First-principles data

Calculations on Al4Sb3P [P-43m, no. 215] with LDA (VWN) (remark: doubtful: it includes the strain energy of another functional's geometry) yield an E_mix (ref. AlSb and AlP, both F-43m) of 45.68 meV atom⁻¹.